1. Pt in place of one Ru atom 3.9 Å below the stepped Ru(10-15) surface: rev-vdW-DF2 (remark: this method missed its lab check on pure metals) reaction energy ΔE for host + Pt(s) → Pt-substituted host + Ru(s) -0.02 eV
2. P in place of one Rh atom in the top plane of the Rh(111) surface: BEEF-vdW on rescaled rev-vdW-DF2 geometries (remark: the same calculation in rev-vdW-DF2 missed its lab check on pure metals) substitution energy of P for Rh (P referenced to gas-phase PH3 minus 3/2 H2, Rh to solid Rh) -1.46 eV, energy change on moving the impurity to this site from an equivalent site 4.3 Å below the surface -1.24 eV
3. substitutional As at the Al site 2.1 Å below the Al/Ru-terminated RuAl(110) surface: RPBE on rescaled rev-vdW-DF2 geometries (remark: the same calculation in rev-vdW-DF2 missed its lab check on pure metals) substitution energy of As for Al (As referenced to gas-phase AsH3 minus 3/2 H2, Al to solid Al) 0.35 eV, energy change on moving the impurity to this site from an equivalent site 4.2 Å below the surface 0.05 eV
4. one Cu-for-Si substitution 0.5 Å deep in tetragonal MoSi2(112) with Si termination: BEEF-vdW on rescaled rev-vdW-DF2 geometries (remark: the same calculation in rev-vdW-DF2 missed its lab check on pure metals) reaction energy ΔE for host + Cu(s) → Cu-substituted host + Si(s) 0.38 eV, energy change on moving the impurity to this site from an equivalent site 4.4 Å below the surface -1.39 eV
5. Ru substituting for one Si atom at a depth of 2.5 Å in Ni/Si-terminated NiSi(111), axes b < a < c, Ru relaxes off the site: rev-vdW-DF2 (remark: this method missed its lab check on pure metals; a whole plane shifted sideways, so it may depend on the slab's size) reaction energy ΔE for host + Ru(s) → Ru-substituted host + Si(s) 1.94 eV, energy change on moving the impurity to this site from an equivalent site 4.9 Å below the surface -0.53 eV
6. I in place of one Si atom 5.1 Å below the Si-terminated C49-TiSi2(021) surface, axes a < c < b: BEEF-vdW on rescaled rev-vdW-DF2 geometries (remark: the same calculation in rev-vdW-DF2 missed its lab check on pure metals; the real surface would probably be partly covered by its own adatoms) substitution energy of I for Si (I referenced to gas-phase HI minus ½ H2, Si to solid Si) 3.44 eV
7. Sn substituting for one Ir atom at a depth of 2.2 Å in Ir(111): RPBE on rescaled rev-vdW-DF2 geometries (remark: the same calculation in rev-vdW-DF2 missed its lab check on pure metals) Sn-for-Ir substitution energy vs. α-Sn(s) and Ir(s) 0.54 eV, energy change on moving the impurity to this site from an equivalent site 4.4 Å below the surface -0.30 eV
8. Zn substituting for one Sc atom at a depth of 2.6 Å in Al/Sc-terminated Al3Sc(111): RPBE on rescaled rev-vdW-DF2 geometries (remark: the same calculation in rev-vdW-DF2 missed its lab check on pure metals) reaction energy ΔE for host + Zn(s) → Zn-substituted host + Sc(s) 2.08 eV, energy change on moving the impurity to this site from an equivalent site 4.9 Å below the surface -0.51 eV
9. substitutional Mg on one Si site 1.9 Å below the Si-terminated TaSi2(10-12) surface: RPBE on rescaled rev-vdW-DF2 geometries (remark: the same calculation in rev-vdW-DF2 missed its lab check on pure metals) reaction energy ΔE for host + Mg(s) → Mg-substituted host + Si(s) 2.03 eV, energy change on moving the impurity to this site from an equivalent site 4.2 Å below the surface 0.46 eV
10. Ta substituting for one Cu atom at a depth of 3.6 Å in Cu(100): BEEF-vdW on rescaled rev-vdW-DF2 geometries (remark: the same calculation in rev-vdW-DF2 missed its lab check on pure metals) reaction energy ΔE for host + Ta(s) → Ta-substituted host + Cu(s) 1.26 eV, energy change on moving the impurity to this site from an equivalent site 5.4 Å below the surface 0.09 eV